PET-OMat-S (machine-learned potential) gives the (0001) facet of ordered W0.25Mo0.75 (R-3m) (4.6 Å film) a γ_surf of 3.12 J/m².

SevenNet-0 (machine-learned potential) predicts that the (010) surface of Pd3P (Pnma) (7.4 Å film) has a γ_surf of 0.96 J/m².

WC gives the (110) surface of zinc-blende BeS (F-43m) (15.5 Å film) (remark: doubtful: it includes the strain energy of another functional's geometry) a γ_surf of 0.93 J/m².

r2SCAN gives the (11-20) facet of CdPb3Te4 (R-3m) (11.2 Å film) (remark: doubtful: it includes the strain energy of another functional's geometry) a γ_surf of 0.32 J/m².

PBEsol predicts that the (001) facet of TiGeO4 (P-42_1m) (5.9 Å film) has a γ_surf of 1.08 J/m².

PBEsol predicts that the (11-20) facet of InAgNi (P3m1) (4.4 Å film) has a γ_surf of 1.04 J/m².

SevenNet-0 (machine-learned potential) predicts that the (110) facet of ThS (Fm-3m) (8.0 Å film) has a γ_surf of 0.81 J/m².

revPBE gives the (100) facet of VTaO5 (Pmn2_1) (5.6 Å film) (remark: doubtful: it includes the strain energy of another functional's geometry) a γ_surf of 0.43 J/m².

PET-OMat-S (machine-learned potential) gives the (110) surface of WGeSi (I4mm) (9.3 Å film) a γ_surf of 1.72 J/m².

MACE-MPA-0 (machine-learned potential) gives the (100) facet of Co6Ir (C2/m) (4.1 Å film) a γ_surf of 2.31 J/m².

PBEsol gives the (100) facet of IrLaGe3 (I4mm) (8.9 Å film) (remark: doubtful: it includes the strain energy of another functional's geometry) a γ_surf of 1.17 J/m².

PBEsol predicts that the (001) surface of CrB (Cmcm) (8.7 Å film) (remark: doubtful: it includes the strain energy of another functional's geometry) has a γ_surf of 4.37 J/m².

PBEsol gives the (100) facet of ThCr2Si2-type Ni2BaAs2 (6.1 Å film) a γ_surf of 0.91 J/m².

PBEsol gives the (11-20) facet of ordered InP0.5Sb0.5 (P3m1) (8.7 Å film) a γ_surf of 0.38 J/m².

PBE predicts that the (110) surface of orthorhombic tridymite (SiO2) (C2221) (8.8 Å film) has a γ_surf of 1.53 J/m². In the lab, SiO2 (phase not stated) shows a mean surface energy of 0.287 J/m² (surface free energy in vacuo).

SevenNet-l3i5 (machine-learned potential) predicts that the (010) surface of FeNi3B4 (Amm2) (7.1 Å film) has a γ_surf of 2.18 J/m².